Simulation summary

According to WC, BaLa2O2 (space group I4/mmm) (remark: doubtful: it relaxed to a cell whose proportions differ from the given one's by over 8%) has a volume of 31 Å³ per atom.
At the PET-OMat-S (machine-learned potential) level, a neutral Si vacancy (next to 4 Co, 2 Ge and 2 Ni) in Co2Ni2GeSi3 (space group Pm) (32-atom cell, from the pure elements) shows a formation energy of 2.6 eV.
At the rMS-RPBEl level, neutral Sr_{Bi} in Sr3Bi2Se6 (space group R-3m) (33-atom cell, from the pure elements) (remark: doubtful: it includes the strain energy of another functional's geometry) shows a formation energy of -2.6 eV.
According to r2SCAN+D3(BJ), As_{P} (site 4 of 4) in Zr7P4 (space group P-1) (1 in 16) has a substitution energy of 0.5 eV.
At the GAM level, Ta3WRu2 (space group P4/mmm) (remark: doubtful: it includes the strain energy of another functional's geometry) shows a formation energy of -0.3 eV per atom.
At the r²SCAN level, the (110) surface of PdAuIn2 (space group P4/mmm) (4.7 Å film) shows a mean distance to the nearest neighbour of 2.800 Å, a distance between the film's outermost nuclei of 2.677 Å and a shortest distance between two atoms of 2.769 Å.
At the r²SCAN level, In3GaAl4SbAs7 (space group Pm) shows a volume of 26 Å³ per atom.
At the r²SCAN level, a (1 1 0) slab of TaWCr2 (space group Fm-3m) (6.4 Å film) shows a surface energy of 3.4 J/m².